Crystal & Space group & System & Method & Result \\
\hline
Ga$_3$NP$_2$ & #119 & (100) surface plane, 3.6 Å thick layer & PBEsol+D3(BJ) & surface energy 0.95 J/m^2 \\
Ta$_6$Nb$_5$ & #12 & - & PBEsol & Debye temperature derived from elastic moduli 262.9 K \\